MgSiO3 with an amorphous structure, one Kr atom, at one cell's bottleneck, in a ring of 2 Mg, 3 Si and 5 O atoms, centred 1.69 Å from the nearest atom of the undisturbed glass, closest contact Kr to O 2.57 Å
functional: r²SCAN+rVV10
remark: a learned potential made the glass; bonds of the glass change; counted from a lower form of the glass
hop length: 5.0 Å
maximum net displacement of a glass atom in the jump over the barrier: 0.6 Å
energy barrier for that single jump from its higher-energy side at coarser settings: 0.70 eV
ΔE‡ for that one hop from the deeper to the shallower site (coarser settings): 3.41 eV

Si (space group Fd-3m), interstitial As at the 90° Shockley partial, Burgers vector 1/6⟨112⟩, line along ⟨110⟩, glide plane (111), core structure: glide set, with the double-period reconstruction, one defect per 15.4 Å of line
functional: r²SCAN
remark: not checked against measurements
charge transition level ε(+3/0) in the bulk, relative to the VBM: 0.16 eV
charge transition level ε(0/-1) in the bulk, relative to the VBM: 0.51 eV

ferroelectric orthorhombic HfO2, N on the O site next to C on the O site, charge -1, at a 4-fold site of O, C1 symmetry, local vibrational mode: the only one, mainly a stretch of Hf-C
functional: r²SCAN
remark: may lie within the host's longitudinal optical band
mode kinetic energy fraction on the defect C: 0.43
mode kinetic energy fraction on the defect N: 0.18
kinetic energy distribution (KED) fraction for one oxygen atom in the vicinity of the defect: 0.11
fraction of the mode's kinetic energy on one O atom 2.63 Å from the defect C atom: 0.04

clean TiN(100) surface, C atom (in C2H6N; bonded to 3 H and N; C-N 1.46 Å; one of 3 alike) of the adsorbed product of the step Hf(NMe2)3* → Hf(NMe2)2* + NMe2* (earlier: Hf(NMe2)4 dissociates at its bond to NMe2), surface coverage 0.86 nm⁻²
functional: PBEsol ΔSCF on r²SCAN+rVV10 geometries
remark: its lab check passed, but had no case like this; the program warned about the relaxation's electronic state; the product may have lower forms
BE(C 1s) relative to the Fermi edge with single-line experimental calibration: 285.68 eV

nitrogen vacancy near the interface of (0001)-oriented GaN with Al2O3, 0.9 Å deep in GaN, interface 2, N-face (000-1) GaN/Al2O3
functional: HISS
remark: one site in one model; shallow levels aren't counted; a lower state of another sort isn't counted
most stable defect charge state with the Fermi energy at the valence-band maximum of GaN: 3 e
most stable defect charge when the Fermi energy is at the bottom of the GaN conduction band: 0.00 e

SiCl* on Si-terminated tetragonal WSi2(112) with O* preadsorbed at 12.9 nm⁻², surface cell area 1.24 nm²
functional: rev-vdW-DF2
remark: the surface itself rearranges; the layer rearranges into a higher form than its reference, and a lower one may exist; an adsorbed state may be short-lived; may include a further rebuilding of the surface
shortest bond from adsorbate Si to surface Si: 2.37 Å
nearest surface W distance from adsorbate Si: 2.56 Å
Si–Cl bond length in the adsorbate: 2.06 Å

Ru_5/α-Al2O3(0001) (fluorinated surface, 15.3 bridging F nm⁻²), lowest-energy structure found, unreacted with the surface
functional: r²SCAN+rVV10
remark: this method missed its lab check
E_b = [n E_adatom/slab − E_cluster/slab − (n − 1) E_slab]/n: 2.85 eV
adatom detachment energy (one atom, final state an isolated adatom): 4.02 eV
E/atom above the bulk metal: 3.65 eV
energy released per atom on forming the adsorbed cluster from free gas-phase atoms (positive if exothermic): 3.03 eV
fragmentation energy into adsorbed clusters of 3 and 2 atoms: 4.91 eV

second intermediate in the aqueous cleavage of the Ge-Ge bond of Ge(GeH3)(OH)F-GeH3 (a cluster model of germanium) by HF2⁻, 3 further explicit waters, etchant at 1 mol/L, associative path; at this point: with the bond broken and a new group on the center
functional: ωB97M-V/SMD//B3LYP-D4
central Ge atomic charge (IAO): 1.43 e
IAO charge on the leaving Ge: -0.39 e

amorphous In-Ga oxide (In:Ga = 1:1), In atom (with a share of the trapped electrons; neighbours O at 2.09, 2.17, 2.18 and 2.25 Å; nearest metal In at 3.02 Å; 2.69 Å from the defect) at interstitial H (charge -1; as a hydroxyl; nearest metals Ga at 2.3 Å, In at 2.6 Å, In at 2.7 Å, Ga at 2.7 Å and Ga at 2.7 Å)
functional: LAK ΔSCF on r²SCAN geometries
remark: not checked against measurements; a learned potential made the glass; metals trap two of the electrons, and in HSE06 such forms are almost never as stable as charge +1; includes a lasting rearrangement of the glass; without the cell's charged background, about 0.2 eV higher per unit of positive charge
ΔBE(In 3d) relative to the In mean in the defect-free film: -0.69 eV

adsorbate-free W(110), F atom (in F4W; bonded to W, and to W of the surface; F-W 1.99 Å, F-surface W 2.12 Å) of the adsorbed product of the step WF5* → WF4* + F* (earlier: WF6 dissociates at its bond to F), surface coverage 0.88 nm⁻²
functional: RPBE ΔSCF on r²SCAN+rVV10 geometries
remark: its lab check passed, but had no case like this; the product may have lower forms
BE(F 1s) relative to the Fermi edge with single-line experimental calibration: 685.16 eV

zircon-type HfSiO4, Si-on-Hf antisite next to a Si-on-Hf antisite, charge +3, spin 3/2, about C1 symmetry, nucleus: O with 1 Si at 1.68 Å and 1 Hf at 2.18 Å, 2.82 Å from the atom with the most spin
functional: HSE
PAW-sphere p spin population of the atom: 0.665 electrons

layered hexagonal (held flat) Al0.67Sc0.33N with Zn on 8.33% of the cation sites and Si on 8.33% of the cation sites, stress-free, one quasi-random Al24Sc16Si4Zn4N48 cell
functional: GGA-PBEsol
remark: not checked against measurements
unit-cell parameter a: 3.433 Å
lattice parameter c: 4.287 Å

formation of adsorbed 1,3-cyclohexadiene and H* from cyclo[CH2CH2CH2CHCHCH]* on Pt(111), chd: 1,3-cyclohexadiene
functional: RPBE//rev-vdW-DF2
remark: not checked against measurements
reaction energy at infinite separation of the adsorbed species: 0.07 eV

the reaction CH3CH(CH3)OH* → CH3CH(CH3)O* + H* on Ir(111) precovered with 1.9 (MeCp) per nm², 1.61 nm² cell
functional: optB88-vdW//rev-vdW-DF2
remark: the same calculation in rev-vdW-DF2 missed its lab check on clean surfaces' barriers; it binds differently on the clean surface; the clean surface's cell may differ in width
transition-state energy relative to that on the clean surface, both referenced to the gas phase: 0.02 eV

O vacancy with added S near the amorphous Al2O3/amorphous InGa3Zn2O8 interface, at a depth of 0.3 Å in amorphous InGa3Zn2O8 from interface 1
functional: HISS
remark: one site in one model; shallow levels aren't counted; the passivant doesn't stay bonded at the defect; includes a wider rearrangement of the stack; a more oxidized form may be more stable; a charge that is stable in HSE06 wasn't tried in r2SCAN; its depth differs with its charge
stable defect charge at E_F − E_V = 0, with E_V that of a-InGa3Zn2O8: 6 e

interstitial hydrogen in amorphous tin zinc oxide (Sn:Zn = 1:1)
functional: HSE06 (relaxed in HSE06)
remark: a learned potential made the glass; not checked against measurements; the RPA puts such levels lower in energy; some of its traps are shallow in r2SCAN, and may ionise in a larger cell
standard deviation of the (+1/-1) charge transition level over sites: 0.26 eV
standard deviation of the (+1/-1) charge transition level over sites, after any downhill hop in each charge state: 0.25 eV